Relaxed structures from a DFT study of the gas-phase silylation IrCl(CO)3 + Si2Cl6 → Ir(SiCl3)(CO)3 + SiCl4

They can include metastable forms and fragments. Learned potentials proposed many of the starting structures.

An intermediate (3 C, 7 Cl, 1 Ir, 3 O and 2 Si atoms, singlet), relaxed in ωB97X-D3(BJ):
16
pbc="F F F"
Ir -0.052 0.112 0.683
C 0.308 -1.066 2.307
O 0.471 -1.667 3.243
C 1.776 0.802 0.616
O 2.827 1.206 0.597
C -1.927 -0.391 0.535
O -3.02 -0.653 0.444
Cl -0.559 1.836 2.314
Cl 1.855 -2.897 0.167
Si 0.623 -1.567 -0.818
Cl -0.891 -2.708 -1.578
Cl 1.759 -0.896 -2.375
Si -0.626 1.61 -1.101
Cl -1.37 0.64 -2.741
Cl -2.113 2.886 -0.551
Cl 0.941 2.752 -1.741
